{"formula": "Ru", "sg": "P63/mmc", "case": "S migration by the interstitial mechanism, in the fastest direction, within the (001) plane, under 1 bar each of H2S and H2, as if the solution stayed dilute and no compound formed", "xc": "r2SCAN+rVV10 + harmonic transition-state theory on rescaled r2SCAN geometries and vibrations", "remark": "not checked against measurements; the small cell strains the interstitial, raising its energy; the small cell strains the saddle, raising its energy", "common logarithm of the permeability coefficient in atoms per metre per second at 100 °C": -48.1, "common logarithm of the permeability coefficient in atoms per metre per second at 400 °C": -17.9, "common logarithm of the permeability coefficient in atoms per metre per second at 800 °C": -3.8}
{"formula": "clean amorphous HfO2 after addition of HCl at 7.5 nm⁻²", "case": "recoil ejection of H2O from the surface, kick along the outward normal to the group H2O as a whole, which has no covalent bonds to the surface and whose O lies 0.14 Å below the highest atom, 1.19 nm² cell at 0 K", "xc": "RPBE on r2SCAN geometries", "remark": "not checked against measurements; a learned potential made the glass", "rigid separation energy of neutral H2O from the surface (no atoms relaxed) [eV]": 0.42}
{"formula": "amorphous ternary oxide containing indium and zinc in a mole ratio of 5 to 1", "case": "O atom (bonded to 3 In; to 4 In without the defect; 3.59 Å from the defect) at interstitial H (charge -1; as a hydroxyl; nearest metals In at 2.6 Å, In at 2.7 Å, In at 2.7 Å, In at 3.0 Å and In at 3.1 Å)", "xc": "r²SCAN", "remark": "not checked against measurements; a learned potential made the glass; it may ionize in a larger cell; metals trap two of the electrons, and in HSE06 such forms are almost never as stable as charge +1; includes a lasting rearrangement of the glass; without the cell's charged background, about 0.2 eV higher per unit of positive charge; with the core hole its sign may differ", "initial-state O 1s binding energy relative to the average for oxygen in the defect-free film [eV]": -0.81, "initial-state ΔBE(O 1s) vs. the same atom without the defect [eV]": -1.09}
{"formula": "AlN", "case": "As replacing Al (As_{Al}), net spin 0 μB at charge 0 and 1 μB at charge -1", "xc": "DD-r2SCAN", "remark": "one charge is never the lowest (negative U); the carrier changes its orbital on the way; such barriers missed their lab check, and real ones can be far lower", "Marcus-theory energy barrier to electron capture, initial charge 0 [eV]": 0.00, "hole capture barrier from Marcus theory (initial charge state -1) [eV]": 1.81}
{"formula": "θ-Al2O3", "sg": "C2/m", "case": "Cl migration by the interstitial mechanism, path: the lowest for long-range travel along one line, charge +1", "xc": "HSE", "remark": "not checked against measurements", "migration energy [eV]": 0.20}
{"formula": "gaseous NbO(OH)(OiPr)2", "case": "name: hydroxodiisopropoxooxoniobium", "xc": "ωB97X-D3(BJ)", "Hirshfeld charge q(Nb) [e]": 0.95, "Hirshfeld partial charge on the terminal oxygen bound to the central niobium [e]": -0.43, "Hirshfeld charge on the OH ligand [e]": -0.21, "Hirshfeld charge on each isopropoxo ligand [e]": -0.15}
{"formula": "Si", "case": "substitutional As neighboring a Ni interstitial defect (As_{Si}–Ni_{i}), net spin 0 μB at charge +1 and 1 μB at charge 0", "xc": "r²SCAN", "remark": "the pair isn't bound at some charges; depends on the cell's size; such barriers missed their lab check, and real ones can be far lower", "Marcus-theory energy barrier to electron capture, initial charge +1 [eV]": 0.01}
{"formula": "single palladium adatom at an A-type step, with its square microfacet, on Pt(111)", "xc": "GGA-PBEsol", "remark": "the same calculation in r2SCAN+rVV10 missed its lab check on metal adatoms", "adsorption energy at the step foot, relative to the free atom (negative = bound) [eV]": -4.443}
{"formula": "aqueous oxidation of the Ge-H bond of Ge(SiH3)3-H (a SiGe cluster model) by H2O2 with HCl", "case": "3 further explicit waters, etchant at 1 mol/L, its parts already together, one-step oxidation", "xc": "ωB97M-V/SMD//B3LYP-D4", "remark": "this method missed its lab check; ωB97M-V's barriers for Ge and SiGe are far above those from measured etch rates", "effective activation Gibbs energy at 25 °C (maximum rise above the lowest preceding minimum, reactants included) [kJ/mol]": 125.2, "log10 of the reaction rate per bond in 1/s from the Eyring equation at 25 °C with the preassociated etchant complex at 1 M": -9.1}
{"formula": "c-In2O3", "case": "Ga replacing In neighboring N replacing O (Ga_{In}–N_{O}), in its lowest form at each charge", "xc": "HSE", "remark": "not checked against measurements", "change in charged-state formation energy at E_F = VBM, q = +1, hydrostatic ΔV/V = -1.5% [meV]": -71, "change in charged-state formation energy at E_F = VBM, q = +1, hydrostatic ΔV/V = +1.5% [meV]": 62, "strain-induced change in formation energy of the defect in charge state +1 with the Fermi level at the valence band maximum, most favourable orientation, (001) biaxial strain of -2% [meV]": -291, "strain-induced change in formation energy of the defect in charge state +1 with the Fermi level at the valence band maximum, most favourable orientation, (001) biaxial strain of +2% [meV]": -31, "E_form(ε = -1%) − E_form(ε = 0), uniaxial σ ∥ [110], q = +1, E_F = E_V, lowest-energy orientation [meV]": -94, "E_form(ε = +1%) − E_form(ε = 0), uniaxial σ ∥ [110], q = +1, E_F = E_V, lowest-energy orientation [meV]": -70}
{"formula": "surface site with coordination number 5 on α-AlF3(01-12)", "case": "reaction Al* + 3 F* + 2 Hacnac(g) → Al vacancy + AlF(acnac)2(g) + 2 HF(g) (acnac = 4-iminopent-2-en-2-olate) at a top Al atom (originally bonded to 5 F), 1.92 nm² cell", "xc": "r2SCAN+rVV10", "remark": "this method missed its lab check on which materials etch", "total reaction energy per atom removed [eV]": 4.79}
{"formula": "the reaction RhH(CO)4* → Rh(CO)4* + H* on Rh(111) precovered with 9.9 H per nm²", "case": "1.01 nm² cell", "xc": "harmonic transition-state theory on optB88-vdW//rev-vdW-DF2", "remark": "the same calculation in rev-vdW-DF2 missed its lab check on clean surfaces' barriers; an adsorbed state may be short-lived; it may split as it lands; may be too fast, as any rise to the separated fragments isn't counted", "log10 of the forward rate constant in s⁻¹ at 200 °C": 13.0, "log10 of the forward rate constant in s⁻¹ at 300 °C": 13.1, "log10 of the forward rate constant in s⁻¹ at 400 °C": 13.1}
{"formula": "F-43m CdTe containing 4.5×10²⁰ cm⁻³ of Na_Cd defects (3.12% of Cd sites)", "case": "periodic array of neutral dopants, at the undoped r2SCAN+rVV10 lattice, no spin-orbit coupling", "xc": "HSE06 on r2SCAN geometries", "remark": "not checked against measurements", "Fermi level penetration into the valence band (rigid bands of the pure host, same hole density) [eV]": 0.131, "rigid-band DOS at E_F of the host at the same p-type carrier concentration [per eV per cm³]": 5.2e+21}
{"formula": "c-BN", "case": "B antisite on the N site (B_{N}), net spin 1 μB at charge -1 and 0 μB at charge -2", "xc": "HSE", "remark": "such energies were too low in their lab check", "vertical emission energy for radiative capture of an electron by the defect in charge state -1 [eV]": 1.17, "E_abs for electron photoemission to the conduction band from q = -2 (vertical) [eV]": 2.70, "vertical emission energy for radiative hole capture at charge state -2 [eV]": 3.09, "vertical valence-band-to-defect transition energy, initial charge -1 [eV]": 4.62}
{"formula": "substitutional Ta on the Si site 4.6 Å below the Si/Ti-terminated C54-TiSi2(131) surface", "case": "axes a < b < c", "xc": "RPBE on rescaled rev-vdW-DF2 geometries", "remark": "the same calculation in rev-vdW-DF2 missed its lab check on pure metals", "energy to replace one silicon atom with tantalum using the elemental solids as reservoirs [eV]": 1.52}
{"formula": "AlAs", "case": "Be replacing Al neighboring Te replacing As (Be_{Al}–Te_{As}), charge 0, C3v symmetry, local vibrational mode: the only one, 2-fold degenerate", "xc": "r²SCAN", "mode kinetic energy fraction on the defect Be": 0.91}
{"formula": "oxidative attack of H2O2 together with NH3 on the Si–Si bond of the silicon model cluster Si(SiH3)2F-SiH3 in water", "case": "3 further explicit waters, etchant at 1 mol/L, its parts already together, multistep oxidation", "xc": "LC-ωPBE-D3(BJ)/SMD//B3LYP-D4", "remark": "this method missed its lab check", "G_rel of the reactant complex (RC) at 25 °C, with the infinitely separated reactants set to zero [kJ/mol]": 26.4, "Gibbs free energy of the intermediate (adduct) relative to the separated reactants at 25 °C [kJ/mol]": 6.2, "TS2 free energy relative to the sum of the isolated reactants (Si-O forms as Si-Si and O-O break with H transfer, T = 25 °C) [kJ/mol]": 52.1, "relative Gibbs energy of the post-reaction complex (25 °C, separated reactants as zero) [kJ/mol]": -489.0}
{"formula": "rutile TiO2", "sg": "P42/mnm", "case": "Os on Ti's site, charge +2, spin 1, about C2h symmetry, nucleus: Ti with 6 O at 1.92 to 2.01 Å, 3.6 Å from the atom with the most spin, mean of 2 alike", "xc": "r2SCAN on HSE06 geometries", "remark": "hardly checked against measurements for such a metal; in a test radical the isotropic part was over 25% off the all-electron value", "⁴⁷Ti Fermi contact term a_iso [MHz]": -1.36, "⁴⁷Ti anisotropic hyperfine coupling b (A∥ = a + 2b) [MHz]": -0.23}
{"formula": "amorphous phase of In-Ga-Zn-O with 1:1:2 cation stoichiometry", "case": "O atom (bonded to 1 In and 2 Ga; 2.87 Å from the defect) at interstitial H (charge +1; as a hydroxyl; nearest metals In at 2.7 Å, In at 2.8 Å, Zn at 2.9 Å, Zn at 2.9 Å and Ga at 3.1 Å)", "xc": "r²SCAN", "remark": "such values missed their lab check; a learned potential made the glass", "¹⁷O QCC (C_Q) [MHz]": 6.21, "electric field gradient asymmetry parameter": 0.08}
{"formula": "F adatom on free-standing monolayer SnSe (puckered)", "xc": "r2SCAN+rVV10", "equilibrium charge state at midgap [e]": -1}
{"formula": "gaseous PtF3", "case": "name: platinum trifluoride", "xc": "binary-encounter-Bethe (BEB) theory on G0W0 levels//ωB97X-D3(BJ)", "remark": "not checked against measurements", "total electron-impact ionization cross section at 100 eV [Å²]": 9.14, "total electron-impact ionization cross section at 200 eV [Å²]": 8.21, "total electron-impact ionization cross section at 500 eV [Å²]": 5.36, "total electron-impact ionization cross section at 1000 eV [Å²]": 3.39}
{"formula": "AlAs (F-43m) with Zn on 1.56% of the Al sites (3.4×10²⁰ cm⁻³)", "case": "periodic array of neutral dopants, at the undoped r2SCAN lattice, no spin-orbit coupling", "xc": "r²SCAN", "remark": "not checked against measurements", "v_doped/v_undoped (band velocity at the Fermi surface, supercell folding corrected)": 0.93, "Bloch spectral weight of the unfolded band at the Fermi level E_F [%]": 82, "site-projected band weight on Zn (Fermi surface) [%]": 3.3, "contribution of the replaced host atom to the band at the Fermi surface before doping [%]": 0.3}
{"formula": "ceria (CeO2)", "sg": "Fm-3m", "case": "Re on Ce's site", "xc": "DD-RSH-CAM", "remark": "spin-orbit coupling matters here, and is left out; less sure for a partly filled d or f shell; r2SCAN misplaces the host's 4f levels", "ε(+3/+2) − E_v [eV]": 2.70, "E_c − ε(+3/+2) [eV]": 2.43, "ε(+2/+1) − E_v [eV]": 3.04, "E_c − ε(+2/+1) [eV]": 2.10}
{"formula": "beta-Ga2O3", "case": "Pb replacing Ga (Pb_{Ga}), charge -1, on the Ga site with 6 O at 1.94 to 2.07 Å", "xc": "r²SCAN", "mean Bader charge per atom for 2 O atoms lying 2.3 Å from the defect center [e]": -1.29, "mean Bader charge per atom for 2 O atoms lying 2.4 Å from the defect center [e]": -1.30, "mean Bader charge per atom for 2 O atoms lying 2.5 Å from the defect center [e]": -1.30, "Bader charge on a single O atom at 3.0 Å from the defect centre [e]": -1.30, "mean Bader charge per atom for 2 Ga atoms lying 3.1 Å from the defect center [e]": 1.99, "mean Bader charge per atom for 2 Ga atoms lying 3.2 Å from the defect center [e]": 1.89}
{"formula": "gaseous SbCl2(NHMe)", "case": "name: dichloro(methylamido)antimony", "xc": "binary-encounter-Bethe (BEB) theory on G0W0 levels//ωB97X-D3(BJ)", "remark": "not checked against measurements", "Maxwellian electron-impact ionization rate coefficient at T_e = 2 eV [m³/s]": 4.4e-16, "Maxwellian electron-impact ionization rate coefficient at T_e = 3 eV [m³/s]": 3.8e-15, "Maxwellian electron-impact ionization rate coefficient at T_e = 5 eV [m³/s]": 2.5e-14, "Maxwellian electron-impact ionization rate coefficient at T_e = 10 eV [m³/s]": 1.3e-13}
{"formula": "B- and P-doped silica glass with B:P:Si = 3:2:14 (simulated as Si28B6P4O75)", "case": "reaction B-O + H2S → B-SH + H-O of one molecule with one B-O bond, at one 1.35 Å bond picked as typical, with the attacked B bonded to 3 O, and the leaving O to 1 B and 1 Si at an angle of 142° to the bond", "xc": "transition-state theory on r2SCAN+rVV10", "remark": "not checked against measurements; the glass is a bond-switching model; no tunnelling or back reaction", "decadic logarithm of the kinetic prefactor in s⁻¹ with the zero-point vibrational term at 25 °C": 13.3, "common logarithm of the rate constant in s⁻¹ at T = 400 °C, given a molecule neighboring the bond": -2.3, "log10 of the rate in s⁻¹, normalized per bond, at the equilibrium gas loading for 1 bar and 400 °C": -9.4, "decadic logarithm of the kinetic prefactor in s⁻¹ with the zero-point vibrational term at 400 °C": 12.6, "common logarithm of the rate constant in s⁻¹ at T = 900 °C, given a molecule neighboring the bond": 3.8, "log10 of the rate in s⁻¹, normalized per bond, at the equilibrium gas loading for 1 bar and 900 °C": -3.2}
{"formula": "added Sn atom in hydrogenated amorphous silicon carbide with 42% H (SiC:H)", "case": "charge 0, mean over cells' lowest sites", "xc": "DD-PBE0 on r2SCAN geometries", "remark": "not checked against measurements; the glass is a bond-switching model", "E_sol (ref. free Sn atom) [eV]": -1.12}
{"formula": "perovskite BaZrO3 supercell of 8 formula units with 1 Ba vacancy and 1 O vacancy", "case": "lowest arrangement found, stress-free, space group Amm2, pseudocubic axes a ≤ b ≤ c", "xc": "GGA-PBEsol", "remark": "the same calculation in PBEsol on the r2SCAN+rVV10 structure missed its lab check", "ion-clamped dielectric constant in the a direction": 4.80, "high-frequency relative permittivity ε_∞ in the b direction": 4.80, "ε^∞_cc": 4.72}
{"formula": "O vacancy with 2 La in place of 2 Hf beside it near the interface of orthorhombic HfO2(100) on amorphous SiO2", "case": "0.3 Å into the orthorhombic HfO2 from interface 1", "xc": "TASK", "remark": "one site in one model; shallow levels aren't counted", "most stable charge state for E_F at the valence band maximum of orthorhombic HfO2 [e]": 2, "thermodynamically stable charge state at E_F = E_CBM of orthorhombic HfO2 [e]": -2}
{"formula": "F-43m ZnTe containing 2.8×10²⁰ cm⁻³ of Na_Zn defects (1.56% of Zn sites)", "case": "periodic array of neutral dopants, at the undoped r2SCAN+rVV10 lattice, no spin-orbit coupling", "xc": "r²SCAN", "remark": "not checked against measurements", "number of free holes contributed by each dopant atom": 1}
{"formula": "InP (F-43m) with Sn on 6.25% of the P sites (1.2×10²¹ cm⁻³)", "case": "periodic array of neutral dopants, at the undoped r2SCAN+rVV10 lattice, no spin-orbit coupling", "xc": "TASK on r2SCAN geometries", "remark": "not checked against measurements; its carriers are neither clearly free nor bound; the valence band edge is ill-defined", "mean energy of the Sn p level in the valence band above the valence band edge [eV]": -0.09, "bottom of the Sn p level in the valence band (above the valence band edge) [eV]": -0.30, "maximum energy of the Sn p level in the valence band, relative to the valence band maximum [eV]": 0.20, "filling of the Sn p level in the valence band [%]": 100, "share on Sn of the Sn p level in the valence band [%]": 30}
{"formula": "amorphous HfOF2", "case": "ligand transfer F* + AlCl(CH3)2 → Cl* + AlF(CH3)2, which hands Cl to a top Hf atom (originally bonded to 6 F), 1.39 nm² cell", "xc": "rev-vdW-DF2//r2SCAN+rVV10", "remark": "not checked against measurements; one site of one small amorphous model", "reactant adsorption energy before reaction (negative means binding) [eV]": -1.64, "ΔE_r from isolated reactants to desorbed products [eV]": 0.03, "energy change from the separated reactants to the products as adsorbed, desorption not included [eV]": -1.73, "product desorption energy [eV]": 1.75}